Simulation summary

According to PBEsol ΔSCF on r²SCAN+rVV10 geometries, a Si atom (in H2ISi; bonded to 2 H and I, and to As of the surface) of reacted SiH2I2 (split into H2ISi (on As) and I (on In)) on bare In0.5Ga0.5As(110) (coverage 0.69 per nm²) (remark: not checked against measurements; the alloy is an ordered stand-in; other products may be lower) has a core-level Si 2p3/2 binding-energy shift (relative to Si bonded to 2 H and 2 I in gaseous SiH2I2) of -2.10 eV.
According to RPBE//rev-vdW-DF2, the reaction CH3CH2OH* → CH2CH2OH* + H* on Ir(111) precovered with 2.9 CH2CHCH2 per nm² (1.03 nm² cell) (remark: the reactant is unbound in this method, so this means little) has an activation barrier from the adsorbed reactant of 1.64 eV.
According to ωB97M-V/SMD//B3LYP-D4, F⁻ attack on a Sn(OH)F2-OSn(OH)3 cluster representing SnO2 with Sn–O bond rupture in aqueous medium (3 additional explicit H₂O, etchant at 1 mol L⁻¹, path starting with binding of the new group at the metal center) (remark: this method missed its lab check; the change with temperature is unreliable; the metal has fewer neighbors than in many solids, so may react far more easily than its film; the metal may hold too few waters; ωB97M-V's barriers on metals are below measured ones; forms with a further bridge, which can be much lower, were left out) has a Gibbs energy barrier at 80 °C (largest rise from the reactants or any minimum reached first) of 68.9 kJ/mol and a log10 of the Eyring rate per bond in s⁻¹ (80 °C, 1 mol/L of etchant) of 2.7.
At the LAK on r²SCAN geometries level, a Zn atom (bonded to 4 O; 3.57 Å from the defect) at an O vacancy holding one H (charge -1; as H on metal; the missing O was bonded to 1 In and 2 Zn; nearest metals Zn at 1.8 Å, In at 1.9 Å, Zn at 1.9 Å, In at 3.1 Å and Ga at 3.5 Å) in amorphous In-Ga-Zn-O (In:Ga:Zn = 3:1:2) (remark: such values missed their lab check; a learned potential made the glass; it may ionize in a larger cell; metals trap two of the electrons, and in HSE06 such forms are almost never as stable as charge +1) shows a quadrupole coupling C_Q of ⁶⁷Zn of -28.4 MHz.
At the ωB97M-V//r²SCAN+rVV10 level, the reaction La* + 3 Cl* + PF3(g) → La vacancy + LaCl3(PF3)(g) at a top La atom (originally bonded to 8 Cl) on LaCl3(10-10) facet (1.96 nm² supercell) (remark: not checked against measurements) shows an overall reaction energy per atom removed of 5.03 eV.
According to r²SCAN+rVV10, the reaction Si-O + HCl → Si-Cl + H-O of one molecule with one Si-O bond in amorphous Si4O5N2 (at one 1.63 Å bond picked for a low transition state, with the attacked Si bonded to 3 O and 1 N, and the leaving O to 2 Si at an angle of 131° to the bond, before the molecule comes) (remark: a learned potential made the glass) has a Bader charge of the attacked Si of 3.22 e and a Bader charge of the leaving O of -1.63 e.
At the ωB97X-D3(BJ) level, gaseous MoCl5(OSiMe3)⁺ (doublet, cation of: pentachloro(trimethylsiloxo)molybdenum) (remark: the ion is at best metastable) shows a shortest Mo-Cl distance (center to ligand) of 2.184 Å, a longest Mo-Cl distance (center to ligand) of 2.481 Å, a Mo-O distance of 1.716 Å, a smallest Cl-Mo-Cl angle of 62 degrees, a largest Cl-Mo-Cl angle of 164 degrees and a smallest Cl-Mo-O angle of 95 degrees.
According to r2SCAN meta-GGA, the (Vac_O–Zr_Ga) defect complex in monoclinic Ga2O3 (6 O around the Ga site (mean 2.00 Å) and 3 Ga around the O site (mean 1.87 Å), M = 0 μ_B for charge +1, 1 μ_B for charge 0) (remark: the pair isn't bound at some charges; one charge would lose its carrier to a band; such energies were too low in their lab check) has a vertical photoionization energy (electron release from charge 0) of 1.04 eV.
According to DD-PBE0 on HSE06 geometries, Zr on Si's site next to interstitial Cu in alpha-quartz SiO2 (P3221) (charge 0, spin 1/2, about C1 symmetry, nucleus: O with 1 Si at 1.59 Å and 1 Zr at 2.00 Å, 2.44 Å from the atom with the most spin) (remark: this charge is never the stable one) has an isotropic ¹⁷O hyperfine coupling a of -45.6 MHz, an axial ¹⁷O hyperfine coupling b (A∥ = a + 2b) of -14.8 MHz, a quadrupole coupling eQVzz/h of ¹⁷O of -2.73 MHz and a net spin on the atom (in its Voronoi cell) of 0.102 electrons.
According to r²SCAN molecular dynamics, the recoil ejection of WH from the surface of pristine W(110) after an uptake of 14.2 H atoms nm⁻² (WH with its shared ligands kicked outward normal to the surface, its W bonded to 10 surface W and 2 surface H atoms, its H atoms making 2 bonds to surface W, W 1.10 Å under the uppermost atom, 0.85 nm², 0 K, one run at 11.74 eV recoil, fragment being the kicked atoms carrying any ligands that held on, minus any that split away) has a kinetic energy of the departing fragment along the normal (at 164.26 fs) of 1.22 eV, a kinetic energy of the departing fragment along the normal (at 211.7 fs) of 0.88 eV and a kinetic energy of the departing fragment along the normal (at 263.62 fs) of 0.74 eV.
At the r2SCAN meta-GGA level, an H atom (of a hydroxyl; nearest O at 0.982 and 1.82 Å; its O has Ga at 1.95 Å (which has 5 O), In at 2.12 Å (6 O)) at interstitial H (charge +1; as a hydroxyl; nearest metals Ga at 2.3 Å, Ga at 2.6 Å, In at 2.8 Å, Zn at 2.9 Å and In at 3.0 Å) in amorphous InGaZnO4 quenched at 3 K/ps (remark: such values missed their lab check, which had only other elements; a learned potential made the glass; includes a lasting rearrangement of the glass) shows a quadrupole coupling C_Q of ²H of 0.242 MHz and a field-gradient asymmetry η of 0.04.
According to HSE06 (relaxed in HSE06), interstitial hydrogen in amorphous indium tin zinc oxide (In:Sn:Zn = 4:1:1) (structure 5, 150 atoms per cell, E_F = E_C, μ = ½E(H2)) (remark: a learned potential made the glass; not checked against measurements) has a formation energy at the most stable site (charge +1) of -1.66 eV and a formation energy at the most stable site (charge -1, counting only the hydride at -1) of 0.98 eV.
At the rev-vdW-DF2 level, the reaction 5 AlH3(N(CH3)3)(g) + 2 NiCp(NO)(g) → Ni2Al3(s) + 2 AlCp(g) + 5 N(CH3)3(g) + 5/2 H2(g) + 2 NH3(g) + 2 H2O(g) (remark: this method missed its lab check, putting depositions too far uphill) shows an electronic reaction energy of -7.96 eV, a reaction free energy with each gas at 1 bar (200 °C) of -11.41 eV, a reaction free energy with each gas at 1 bar (300 °C) of -12.24 eV and a reaction free energy with each gas at 1 bar (400 °C) of -13.06 eV.
At the ωB97M-V/SMD//B3LYP-D4 level, the aqueous cleavage of the Ti-N bond of Ti(OOH)(OH)2-NHTi(OH)3 (a cluster model of titanium nitride in peroxide) by HF2⁻ (3 additional explicit H₂O, etchant at 1 mol L⁻¹, path starting with binding of the new group at the metal center) (remark: this method missed its lab check; no saddle was found, so a constrained structure stands in for it; a structure keeps a stray imaginary mode; includes the metal's uptake of water; the metal may hold too few waters; forms with a further bridge, which can be much lower, were left out) shows an electronic energy of the second transition state relative to the separated reactants (Ti-N breaks) of -101.3 kJ/mol.
According to RPBE//rev-vdW-DF2, HCl on Si-terminated NbSi2(10-12) with 3.9 preadsorbed SiCl per nm² (supercell area of 1.53 nm²) (remark: the same calculation in rev-vdW-DF2 missed its lab check on clean surfaces) has an adsorption energy (negative if bound) of 0.07 eV and a change in adsorption energy from the clean surface (positive if weaker) of 0.05 eV.
According to r²SCAN+rVV10, the removal of one surface atom as Rh(g) on Cl-covered Rh(100) at a coverage of 10.5 Cl atoms/nm², starting from the clean surface (1.15 nm² supercell) (remark: not checked against measurements; an upper bound; r2SCAN+rVV10's magnetism here may be an artefact) has a removal energy (at the easiest site found, with any ligands taken from the surface) of 6.01 eV.
According to r²SCAN + T-matrix and Boltzmann transport, interstitial Fe in β-Si3N4 (P63/m) (neutral, 2 unpaired electrons, 1e20 defects/cm³) (remark: this method missed its lab check; leaves out scattering by the defect's spin or reorientation; this method makes the pure crystal's conductivity far too high; rough, as an atom is too loosely held to be harmonic) has a mean phonon-defect scattering rate from the force-constant change alone (2 THz) of 0.22 ns⁻¹, a mean phonon-defect scattering rate from the force-constant change alone (3 THz) of 1.8 ns⁻¹, a mean phonon-defect scattering rate from the force-constant change alone (4 THz) of 8.3 ns⁻¹, a mean phonon-defect scattering rate from the force-constant change alone (6 THz) of 86 ns⁻¹, a mean phonon-defect scattering rate from the force-constant change alone (8 THz) of 160 ns⁻¹ and a mean phonon-defect scattering rate from the force-constant change alone (12 THz) of 130 ns⁻¹.
According to HSE06 on r²SCAN geometries, the O atom (of those within 4 Å) whose 1s level changes most at an O vacancy holding one H (charge -1; with two electrons trapped on metals) in amorphous In-Ga-Zn-O (In:Ga:Zn = 2:1:2) (remark: such values missed their lab check; a learned potential made the glass; most sites may ionize in a larger cell; some sites aren't minima in HSE06; some sites include a lasting rearrangement of the glass; most sites are probably less stable than at charge +1) has a size of the quadrupole coupling C_Q of ¹⁷O (mean over the 3 sites where it's bonded to 1 In and 2 Zn) of 3.67 MHz and a size of the quadrupole coupling C_Q of ¹⁷O (mean over the 3 sites where it's bonded to 1 In and 3 Zn) of 3.12 MHz.
According to LAK on r²SCAN geometries, an O atom (bonded to 2 In and 1 Ga; 3.53 Å from the defect) at interstitial H (charge -1; as H on metal; nearest metals Ga at 1.7 Å, In at 1.9 Å, Ga at 3.0 Å, In at 3.2 Å and In at 3.4 Å) in amorphous In-Ga-O with In:Ga = 2:1 (remark: such values missed their lab check; a learned potential made the glass; the structure isn't a minimum in HSE06; usually not the lowest form at this charge) has a quadrupole coupling C_Q of ¹⁷O of 4.25 MHz.
According to DD-PBE0 + transition-state theory with r²SCAN prefactors, an O vacancy holding two H in amorphous Ga-Zn oxide (Ga:Zn = 2:1) (mean over sites) (remark: a learned potential made the glass; not checked against measurements) has a log10 of the lowest-barrier hop's rate per second (charge 0, H moves among the metals, at 100 °C) of 1.5.
At the HSE06 + one-dimensional multiphonon theory level, Cr on Ga's site in zinc-blende GaSb (F-43m) (net spin 3 μB at charge 0 and 4 μB at charge -1) (remark: may be a broken-symmetry spin state; from an extrapolated curve; near or past the s-wave limit, so it only shows fast capture; such values missed their lab check badly, and real capture can be far faster) shows a direct multiphonon capture cross-section at 450 K (hole capture at charge -1) of 3.3e-14 cm².
At the HSE06 ΔSCF level, an O atom (bonded to 1 Zn at 1.95 Å and 2 In at 2.05 to 2.19 Å; 2.8 Å from the defect's centre; 6.5 Å into the amorphous In3GaZn2O8 from the other interface) at Al on In's site with added H (charge +1; 6.9 Å into the amorphous In3GaZn2O8 from the interface) in a stack of amorphous Al2O3 on amorphous In3GaZn2O8 (remark: atoms' shifts narrowly missed their lab check; one small model of the interface) shows a core-level O 1s binding-energy shift (relative to the mean line inside the amorphous In3GaZn2O8 without the defect) of 0.18 eV.
According to r²SCAN+rVV10, one Ne atom in amorphous-phase Al2SiO5 (remark: not checked against measurements; a learned potential made the glass; in some cells counted from a lower form of the glass) has a solution energy at the lowest site (from the free gas, negative if bound, median over 5 cells) of -0.06 eV and a solution energy at the lowest site with zero-point energy (from the free gas, negative if bound, median over 5 cells) of -0.04 eV.
At the HSE06+D3(BJ) level, the H interstitial near the amorphous Al2O3/monolayer MoS2 interface (site 0.4 Å deep in the MoS2 monolayer from interface 1, bound to 1 O (charge +1) or to 1 S (charge -1)) (remark: one site in one model; one charge is only metastable; its depth differs with its charge; this method missed its lab check) shows a transition level above valence band of monolayer MoS2 (+1/-1) of 2.90 eV, a transition level below conduction band of monolayer MoS2 (+1/-1) of -0.78 eV, a transition level above valence band of amorphous Al2O3 (+1/-1) of 3.44 eV and a transition level below conduction band of amorphous Al2O3 (+1/-1) of 2.00 eV.
According to r2SCAN meta-GGA, an O atom (bonded to 4 In; 2.72 Å from the defect) at interstitial H (charge -1; as a hydroxyl; nearest metals Zn at 2.5 Å, In at 2.6 Å, In at 2.8 Å, In at 2.9 Å and In at 3.3 Å) in amorphous In-Ga-Zn-O (In:Ga:Zn = 10:1:1) (remark: not checked against measurements; a learned potential made the glass; it may ionize in a larger cell; metals trap two of the electrons, and in HSE06 such forms are almost never as stable as charge +1; without the cell's charged background, about 0.2 eV higher per unit of positive charge; with the core hole its sign may differ) has an initial-state O 1s binding-energy shift (relative to its element's mean in the defect-free film) of 0.02 eV and an initial-state O 1s binding-energy shift (relative to the same atom without the defect) of -0.12 eV.
At the r²SCAN+rVV10 level, the Ge_Pb defect in B1 PbS shows a Bader charge of the Ge atom (defect charge 0) of 0.88 e.
According to r²SCAN+rVV10, an N atom (bonded to 2 C and Hf) of intact adsorbed Hf(NEtMe)4 on pristine AlN(10-10) (coverage = 0.59/nm2) (remark: partly dissociated, with a bond stretched by over 18%; at best metastable, as a reacted form is lower) has a bond length N-C of 1.45 Å, a bond length N-Hf of 2.05 Å and a height above the adsorbate-free surface's top heavy atom of 3.8 Å.
At the HSE06 on r²SCAN geometries level, an O atom (bonded to 4 In at 2.15 to 2.27 Å) in amorphous In-Ga-Zn-O (In:Ga:Zn = 3:1:1) (quenched sample no. 6, free of defects) (remark: such values missed their lab check; a learned potential made the glass) shows a quadrupole coupling C_Q of ¹⁷O of -1.36 MHz.
According to G0W0@ωB97X-D3(BJ)//ωB97X-D3(BJ), gaseous RhMeF2 (name: difluoro(methyl)rhodium) (remark: not checked against measurements) has a binding energy of occupied level 19 (counted from the highest, with levels of like energy grouped) of 23.2 eV, a binding energy of occupied level 20 (counted from the highest, with levels of like energy grouped) of 35.0 eV and a binding energy of occupied level 21 (counted from the highest, with levels of like energy grouped) of 35.6 eV.
At the HSE06 ΔSCF level, an O atom (bonded to 3 Al at 1.78 to 2.08 Å; 1.9 Å from the defect's centre; 2.5 Å into the amorphous Al2O3 from the interface at the C face (000-1) of 4H-SiC) at an O vacancy (charge +2; 2.1 Å into the amorphous Al2O3 from the interface at the C face (000-1) of 4H-SiC) in a stack of Al2O3 on 4H-SiC(0001) (remark: atoms' shifts narrowly missed their lab check; one small model of the interface; includes a wider rearrangement of the stack) shows a core-level O 1s binding-energy shift (relative to the mean line inside the amorphous Al2O3 without the defect) of 0.24 eV.
According to DFT (PBEsol), the Cr adatom on single-layer 1T-PtS2 (remark: the same calculation in r2SCAN+rVV10 missed its lab check on barriers; a closer site of lower spin may have been missed) has a hopping diffusion barrier in the easiest direction of 0.263 eV.
According to HSE06 hybrid DFT, Cl on O's site next to Ge on Zr's site in monoclinic ZrO2 (P21/c) (in its lowest form at each charge) (remark: not checked against measurements) has a lowest principal value of the elastic dipole (positive if it expands the crystal) (charge -1, Fermi level at the valence band top) of 6.8 eV, a middle principal value of the elastic dipole (positive if it expands the crystal) (charge -1, Fermi level at the valence band top) of 16.6 eV and a highest principal value of the elastic dipole (positive if it expands the crystal) (charge -1, Fermi level at the valence band top) of 26.4 eV.